Computed values

At the r2SCAN-D4//ωB97X-D3(BJ) level, the gas-phase ion-pair formation e⁻ + TiCp2Cl → TiCpCl⁺ + Cp⁻ + e⁻ (remark: not checked against measurements) shows a thermochemical reaction threshold ΔE(0 K) of 8.65 eV.

According to HSE06-D3//r2SCAN+rVV10, SiCl4 on GaN(10-10) (F on every top Ga, H on every top N, one each) (coverage 1.01 per nm², intact) (remark: not checked against measurements; at best metastable, as a reacted form is lower in r2SCAN+rVV10) has an adsorption energy, negative when adsorption is favourable of -0.57 eV.